Calculations on the ionizing collision of an electron with a free PdBr₂ molecule producing PdBr + Br⁺ + 2e with PBE0-D3(BJ)//ωB97X-D3(BJ) (remark: not checked against measurements) yield a 0 K thermochemical limit for the reaction of 13.60 eV.
Calculations on the reaction AsH3(g) → AsH2* + H* (dissociative adsorption) at the two atoms of one dimer (bare Si and bare Si) on clean Si(001)-(2×1) with one Sn atom in the nearest equivalent top-layer site not bonded to the reaction site (2.36 nm² slab cell) with r2SCAN+rVV10 yield a d(As–Si) at the TS (bond formed) of 2.41 Å, a d(H–Si) at the TS (bond formed) of 2.15 Å, a d(As–H) at the TS (bond cleaved) of 1.64 Å and a lower bound on the imaginary frequency of the transition state of 852 cm-1.
With HSE06 on r2SCAN+rVV10 geometries, we obtain for Pca2₁ Hf₀.₅Zr₀.₅O₂ with 12.5% Bi on cation sites, compensated by vacancies on 3.12% of O sites (zero stress, single Hf₁₄Zr₁₄Bi₄O₆₂ SQS, homogeneous polarization switching via the tetragonal phase) (remark: not checked against measurements) a ΔE_sw (switching barrier) of 53.6 meV per formula unit.
Calculations on the gas-phase dissociative ionization e⁻ + Ir(MeCp)(C2H4)2 → Ir(C2H4)2⁺ + MeCp + 2 e⁻ with r2SCAN-D4//ωB97X-D3(BJ) (remark: not checked against measurements; a ground state's spin is unsure) yield a 0 K thermochemical limit for the reaction of 11.01 eV.
With PBEsol + Boltzmann transport, we obtain for NiAs-type PtBi (space group No. 194) (remark: the same calculation in r2SCAN missed its lab check) an a-axis phonon-limited resistivity at 295 K of 9.59 μΩ·cm, a phonon-limited electrical resistivity along c at 295 K of 14.4 μΩ·cm and a direction-averaged phonon-limited resistivity at 295 K of 10.8 μΩ·cm.
With HISS, we obtain for H interstitial near the amorphous Al₂O₃/amorphous InGaZnO₄ interface (on the a-InGaZnO₄ side, 4.5 Å from interface 1, bonds: 1 O at charge +1, 1 Ga at charge -1) (remark: one site in one model; a metastable level in HSE06; the glass itself may hold the carrier; the H stays a proton, with its electrons on the stack's own atoms; the same calculation in HSE06 missed its lab check) an E_t − E_v (0/-1), a-InGaZnO₄ of 2.57 eV.
Calculations on a C atom (bonded to 2 C and O) of intact adsorbed acetylacetone (enol) on clean Ge(100)-p(2×2) with buckled dimers (surface coverage 0.78 nm⁻²) with r2SCAN ΔSCF on r2SCAN+rVV10 geometries (remark: less sure, as electrons probably drifted into a level that the hole pulls down) yield a C 1s binding energy (referenced to the vacuum level of the adsorbate-free surface, calibrated to one measured line) of 290.35 eV.
With rev-vdW-DF2//r2SCAN+rVV10, we obtain for the reaction SiH3(NiPr2) → SiH3* + NiPr2* (SiH3(NiPr2) = (diisopropylamino)silane) at a full inhibitor layer of butanethiol (bound by BuSH → C4H9S* + ½ H2; 5.9 per nm²), less one molecule per cell, on bare Mo(110) (1.54 nm² cell) (remark: not checked against measurements; from a constrained structure, not a true saddle; the inhibitors move aside, over an unknown barrier) a transition-state energy referenced to the reactants at infinite separation of 2.33 eV, an activation energy from the adsorbed state of 2.76 eV and a change in transition-state energy on inhibition, inhibited minus uninhibited, most favourable site on each surface of 4.70 eV.
With a collision-limit estimate on ωB97M(2)//PBE0-D3(BJ), we obtain for the gas-phase reaction WOF4(OH2) → WOF4 + H2O (remark: not checked against measurements) an upper bound on log10(k∞/s⁻¹) at 200 °C of 8.4, an upper bound on log10(k∞/s⁻¹) at 300 °C of 9.8 and an upper bound on log10(k∞/s⁻¹) at 400 °C of 10.7.
With HSE06 hybrid DFT, we obtain for Fᵢ in Si (minimum-energy configuration at every charge state) a (-/+) defect level above the top of the valence band of 0.81 eV, a d(E_T − E_V)/dp, +1/-1 level of -26 meV/GPa and a pressure dependence of the (+1/-1) level depth below E_C, d(E_C − E_T)/dP of 8 meV/GPa.
Calculations on the SiBr* ⟶ Br* + Si* dissociation on the Si-terminated (10-12) facet of TaSi₂ with rev-vdW-DF2 (remark: not checked against measurements) yield a surface reaction energy ΔE, each adsorbate in its own cell of -0.17 eV.
Calculations on Bi on Ti's site in rutile TiO2 (space group P42/mnm) with r2SCAN meta-GGA yield a nearest-neighbour distance d_NN of Bi (neighbour: O), charge +1 of 2.06 Å, a displacement of Bi from the lattice site in charge state +1 of 0.00 Å, a nearest-neighbour distance d_NN of Bi (neighbour: O), charge -1 of 2.19 Å and a displacement of Bi from the lattice site in charge state -1 of 0.00 Å.
With r2SCAN-D4/SMD//B3LYP-D4 with no outer waters and a literature proton hydration energy, we obtain for the reaction [HfF₂(OH)₂(H₂O)₂](aq) ⇌ [HfF₂(OH)₃(H₂O)]⁻(aq) + H⁺(aq) (remark: the same calculation in ωB97M-V/SMD missed its lab check; the method's mean absolute error on like measurements is 4.0 log units) a pK_a at 25 °C of 8.0.
With HSE06 hybrid DFT, we obtain for the (Al_Ga–Zn_Ga) defect complex in InGaZnO₄ (space group No. 10) (Ga and Zn ordered in rows, charge 0, spin 1/2, about Cs symmetry, nucleus: Ga with 5 O at 1.88 to 2.19 Å, 4.06 Å from the atom with the most spin, mean of 2 alike) (remark: the isotropic part lacks core polarization) a ⁶⁹Ga principal hyperfine coupling constant (smallest in magnitude) of -3.59 MHz, a ⁶⁹Ga A-tensor eigenvalue of intermediate magnitude of -4.18 MHz and a ⁶⁹Ga principal hyperfine coupling constant (largest in magnitude) of -4.55 MHz.
With HSE06 on r2SCAN geometries, we obtain for an O atom (bonded to 4 In; 3.49 Å from the defect) at interstitial H (charge +1; as a hydroxyl; nearest metals In at 2.7 Å, In at 2.8 Å, In at 2.8 Å, Ga at 3.0 Å and In at 3.2 Å) in In-Ga-O in the amorphous phase (In:Ga at. ratio 3:1) (remark: such values missed their lab check; a learned potential made the glass; includes a lasting rearrangement of the glass) a ¹⁷O C_Q of -2.76 MHz.
Calculations on a Zn atom (neighbours O at 1.90, 1.96, 2.01 and 2.10 Å; nearest metal Ga at 2.95 Å; 2.63 Å from the defect) at interstitial H (charge +1; as a hydroxyl; nearest metals Zn at 2.4 Å, Zn at 2.6 Å, Zn at 2.6 Å, Zn at 3.0 Å and Ga at 3.0 Å) in amorphous Ga-Zn oxide (Ga:Zn = 1:5) with HSE06 on r2SCAN geometries (remark: such values missed their lab check; a learned potential made the glass) yield a ⁶⁷Zn quadrupolar coupling constant C_Q of 22.1 MHz and a η_Q of 0.88.
Calculations on one impact of a neutral 5 eV Cl atom on clean Cu(111) (θ_i = 0° from the normal, aim point 0.1 Å off the topmost Cu, impact parameter b = 0.10 Å (top Cu) and 1.36 Å (Cu, 2.1 Å deep), T_slab = 0 K, at peak projectile force F_max) with r2SCAN+rVV10 on r2SCAN geometries (remark: not checked against measurements; one trajectory, not a mean) yield a potential energy V (zero for the slab at rest with the projectile far away) of 2.46 eV.
Calculations on InAs (F-43m) with S on 3.12% of the As sites (5.6×10²⁰ cm⁻³) (periodic array of neutral dopants, at the undoped r2SCAN+rVV10 lattice, no spin-orbit coupling) with HSE06 on r2SCAN geometries (remark: not checked against measurements) yield a no. of mobile electrons per dopant atom of 1 and a calculated energy gap of the pure host crystal of 0.381 eV.
With r2SCAN meta-GGA, we obtain for Mg on Al's site next to N on O's site in rhombohedral LaAlO3 (space group R-3c) (charge +3, C1 symmetry, atom: the defect's N, with 2 O, 1 Mg and 2 La as neighbours) (remark: the defect has a further local mode, which wasn't calculated) a single-atom spring constant k_max along the stiffest direction with all other atoms clamped of 40.4 eV/Å², a self-force constant along the middle principal axis with the rest of the lattice frozen of 29.2 eV/Å² and an on-site IFC (softest axis, other atoms fixed) of 13.6 eV/Å².
Calculations on gas-phase negative ion formation via e⁻ + ZrClBr₃ → ZrClBr₂ + Br⁻ with r2SCAN-D4//ωB97X-D3(BJ) (remark: not checked against measurements) yield a 0 K thermochemical limit for the reaction of 0.96 eV.
With HSE06 (partly with r2SCAN force constants) + T-matrix and Boltzmann transport, we obtain for Sb on Mg's site in MgO (space group Fm-3m) (charge +1, no free-carrier scattering, 1e20 defects/cm³) (remark: the same calculation in r2SCAN missed its lab check on dopants that give free carriers) a lattice thermal conductivity at 300 K with defect scattering from the mass difference only of 44.2 W/m-K.
Calculations on Al₈Mo₃ (space group No. 12) (stoichiometric, monoclinic cell with β = 101°) with PBEsol + transition-state theory with r2SCAN vibrations (remark: the same calculation in r2SCAN missed its lab check on diffusion in compounds; a lower path may exist) yield an E_a of the formula-unit net-transport diffusivity (not tracer) at 300 °C, ∥ a of 5.01 eV, a log10 D_a of whole formula units (D_a in cm²/s, net transport along a, not tracer) at 100 °C of -65.8, a log10 D_a of whole formula units (D_a in cm²/s, net transport along a, not tracer) at 300 °C of -42.3 and a log10 D_a of whole formula units (D_a in cm²/s, net transport along a, not tracer) at 400 °C of -35.7.
Calculations on the oxidative attack of ClO⁻ on the Si–Si bond of the Si(SiH₃)F₂–SiH₃ cluster model of Si in water (extra explicit H2O: 3, etchant: 1 mol/L, reaction type: multistep oxidation) with ωB97M-V/SMD//B3LYP-D4 (remark: this method missed its lab check; no saddle was found, so a constrained structure stands in for it) yield a TS1 electronic energy relative to the free reactants (Si-O bond forms) of -33.6 kJ mol⁻¹.
Calculations on W_Hf in m-HfO₂ (total spin moment of 2 μB in the -2 charge state and 1 μB in the -3 charge state, with a metastable structure in the -3 charge state) with r2SCAN meta-GGA (remark: one charge is never the lowest (negative U); the same atoms are lower as another defect; one charge would lose its carrier to a band; such values missed their lab check) yield an E_rel (q = -2, from the q = -3 geometry) of 1.17 eV.
Calculations on HCl-induced Si–H bond breaking in the silicon model cluster SiH(SiH₃)₂–H in water (3 additional explicit water molecules, 1 M preassociated etchant, direct pathway without adduct formation) with ωB97M-V/C-PCM//B3LYP-D4 (remark: this method missed its lab check; the change with temperature is unreliable) yield a common logarithm of the transition-state theory (TST) rate per bond per second with 1 molar pre-associated etchant at 80 °C of -4.3.
Calculations on an In atom (bonded to 6 O; 3.81 Å from the defect) at an O vacancy holding one H (charge -1; as H on metal; the missing O was bonded to 3 In and 1 Zn; nearest metals In at 1.7 Å, Zn at 2.1 Å, In at 2.5 Å, In at 2.6 Å and In at 3.4 Å) in amorphous mixed oxide of indium, gallium and zinc in the atomic proportions 5:1:3 with LAK on r2SCAN geometries (remark: such values missed their lab check, which had only other elements; a learned potential made the glass; it may ionize in a larger cell; metals trap two of the electrons, and in HSE06 such forms are almost never as stable as charge +1) yield a ¹¹⁵In NMR quadrupolar coupling parameter C_Q of -103 MHz.
Calculations on a Si atom (bonded to 1 O at 1.66 Å and 3 Si at 2.33 to 2.43 Å; 5.1 Å from the defect's centre; 0.5 Å into the Si from the Si/SiO2 interface at the channel's upper face) at interstitial H (charge +1; 0.9 Å into the Si from the Si/SiO2 interface at the channel's upper face) in a stack of Si(001)/SiO₂/HfO₂ stack with HSE06 hybrid DFT (remark: one small model of the interface) yield a ground-state intrinsic atomic orbital charge q_IAO of Si of 0.59 e.
With scalar-relativistic r2SCAN, we obtain for a neutral F atom interacting with a neutral Sb atom in vacuum (lowest-lying electronic state obtained) an ε_HOMO(R = 1.8 Å) of -5.45 eV.
Calculations on the gas-phase reaction SbCl2I → SbCl2 + I with a collision-limit estimate on ωB97M-V//PBE0-D3(BJ) (remark: not checked against measurements) yield an upper bound on log10(k∞/s⁻¹) at 200 °C of -5.1, an upper bound on log10(k∞/s⁻¹) at 300 °C of -1.4 and an upper bound on log10(k∞/s⁻¹) at 400 °C of 1.2.
With optB88-vdW//rev-vdW-DF2, we obtain for the reaction SiFI* → SiF* + I* on Ni-terminated δ-Ni2Si(100) (axes b < a < c) (remark: not checked against measurements; an adsorbate has partly split) a surface reaction energy ΔE, each adsorbate in its own cell of -0.26 eV.
With scalar-relativistic MP2, we obtain for an isolated pair of neutral P and Ta atoms (lowest electronic state found, head-on collision, by centre-of-mass energy) (remark: not checked against measurements; lacks spin-orbit coupling, which matters here; less sure, as one determinant describes the pair poorly) a turning-point distance for a collision energy of 100 eV of 1.040 Å.
Calculations on v_Al in alpha-Al₂O₃ (space group No. 167) (charge +2, spin 3/2, about C1 symmetry, nucleus: O with 3 Al at 1.85 to 1.95 Å, 3.06 Å from the atom with the most spin) with PBEsol on HSE06 geometries (remark: a lower, rearranged state exists; the state is in doubt) yield an isotropic ¹⁷O hyperfine constant A_iso of -8.22 MHz, an electron–nuclear dipolar coupling constant T for ¹⁷O (A∥ = A_iso + 2T) of -28.9 MHz, an electric quadrupole interaction constant eQV_zz/h of O-17 of -7.47 MHz and a spin density integrated over the atom's Voronoi cell of 0.553 electrons.